Simulation summary

| formula | symmetry | method | remark | enthalpy of formation [eV per atom] |
|---|---|---|---|---|
| tetragonal tantalum arsenide (Ta4As5) | #87 | SevenNet-l3i5 (machine-learned potential) | - | -0.34 |
| GaTlF6 | R-3 | RPA@r²SCAN | - | -2.32 |
| cubic magnesium zirconium carbide (MgZr3C) | #221 | MACE-MPA-0 (machine-learned potential) | - | -0.31 |
| monoclinic Ge4SeTe3 | #6 | HSE06 hybrid DFT | - | -0.08 |
| FePdNi | Imm2 | rMS-RPBEl | doubtful: it includes the strain energy of another functional's geometry | -0.09 |
| rhombohedral VS2H | #160 | r²SCAN+D3(BJ) | - | -0.77 |
| orthorhombic intermetallic V4Ni | #69 | RPA@r²SCAN | - | -0.06 |
| VMnIrNi | Pmmm | N12 | doubtful: it includes the strain energy of another functional's geometry | -0.30 |